Simulation summary

With r2SCAN+U+rVV10, we obtain for Cs2W2O7 in P-1 a bulk modulus of 57 GPa.
With r2SCAN+rVV10, we obtain for AcO in P-3m1 a bulk modulus of 51 GPa.
Calculations on SrLu2Hf4S12 in P-31m with r2SCAN+rVV10 yield a bulk modulus of 41 GPa.
With r²SCAN, we obtain for Ti3TlC in Pm-3m a bulk modulus of 155 GPa.
With r²SCAN, we obtain for La17ScZn18Si18 in P-6m2 a bulk modulus of 79 GPa.
Calculations on Cs2Hg3C22 in P2/m with r²SCAN yield a bulk modulus of 90 GPa.
With r²SCAN, we obtain for Mg3ZnIn8S16 in P2/m a bulk modulus of 76 GPa.
Calculations on NiFeTi2O6 in P1 with r2SCAN+U yield a bulk modulus of 193 GPa.